Calculated properties

## Cu₄ZrS₄ in I-42m, -1.6% equibiaxial strain in (110)
DFT (PBEsol) results
total (electronic + ionic) dielectric constant: 10.7

## ordered Mg₀.₂₅Cd₀.₇₅S in I-42m
r2SCAN meta-GGA results
total (electronic + ionic) dielectric constant: 8.2

## ordered Mg₀.₅Zn₀.₅O in P-4m2, -4.5% equibiaxial strain in (001)
r2SCAN meta-GGA results
E_strain: 19.76 meV/atom
mean in-plane stress (negative in compression): -6.103 GPa

## BaAu₂ in P6/mmm
HSE06 hybrid DFT results
theoretical band gap: 0.00 eV